DFT results

Calculations on Cr_C in 4H-silicon carbide (space group P6_3mc) (Cr_C at the k site of the 4H polytype, relaxed off-site to a vacancy-interstitial-like geometry, +1 charge state with 3 unpaired electrons) with GGA-PBEsol (remark: from a small supercell, whose images affect the defect strongly) yield a distance from Cr to Si (the 3rd nearest Si among the neighbors of Cr and of its starting site) of 2.20 Å, a stretching force constant between Cr and Si (the 3rd nearest Si among the neighbors of Cr and of its starting site) of 12.3 eV/Å², a distance from Cr to Si (the 4th nearest Si among the neighbors of Cr and of its starting site) of 3.13 Å and a stretching force constant between Cr and Si (the 4th nearest Si among the neighbors of Cr and of its starting site) of -2.1 eV/Å².